tetragonal LaMg4Si2 [P42/mnm] by r2SCAN => reflection dip wavelength λ_dip 480 nm, minimum reflectance of the dip 50 %